Simulation summary

| Formula | Symmetry | Case | Theory | Remark | Result |
|---|---|---|---|---|---|
| La3Sn4 | Cmcm | - | PBE | - | distance from La to its farthest first-shell neighbor 3.582 Å |
| monoclinic LaP5 | P21/m | -0.75% biaxial strain in the (001) plane | PBEsol | doubtful: this method may have relaxed the cell to another structure than the given one | distance from La to its farthest first-shell neighbor 3.230 Å; lattice strain Δd/d0 of the (001) planes 0.331 % |
| orthorhombic LaNiZn2 | Cmmm | +1.2% uniaxial strain along [010] | PBEsol | - | distance from La to its farthest first-shell neighbor 3.409 Å; mean strain normal to the load axis -0.493 % |
| orthorhombic LaGaO3 | Imma | - | PBEsol | - | distance from La to its farthest first-shell neighbor 2.498 Å |